Crystal; Space group; Case; Theory; Remark; Final-state (screening) part of the P 2p shift (relative to P on S's site at charge -1) [eV]
2H-MoS2; P6_3/mmc; P(S)-V(Mo), 2H polytype, at the measured lattice, charge -3, atom: P with 3 S at 2.08 to 2.60 Å and 2 Mo at 2.47 Å, part of the defect; r2SCAN ΔSCF; such values missed their lab check, which had only other elements; -0.10